crystal, space group, system, functional, mean atomic volume [Å³ per atom]
InSbS4, Cmmm, at 4 GPa, GGA-PBEsol, 22.1